Computed values

4H-carborundum in P63mc, Ti_Si–Be_Si pair, 4H structure, defect charge 0, electron spin 1, one hexagonal and one quasicubic Si lattice site, nearly Cs-symmetric
functional: HSE06
remark: such values missed their lab check; not corrected for spin contamination
spin-spin dipolar zero-field splitting parameter D: 2072 MHz
magnitude of the spin-spin contribution to the fine-structure parameter E: 427 MHz

c-boron nitride, H_i–V_B pair, charge state 0, S = 1, approximately C_3v symmetry
functional: PBEsol on HSE06 geometries
remark: such values missed their lab check; not corrected for spin contamination
spin-spin dipolar zero-field splitting parameter D: 3047 MHz
magnitude of the spin-spin contribution to the fine-structure parameter E: 0.00 MHz